Simulation summary

amorphous InGaZnO4 quenched at 270 K/ps, O atom (bonded to 3 In and 1 Zn at 2.00 to 2.22 Å), defect-free, quenched sample 6
functional: HSE06 on r²SCAN geometries
remark: such values missed their lab check; a learned potential made the glass; the sign means little, as η is near 1
quadrupole coupling C_Q of ¹⁷O: -2.09 MHz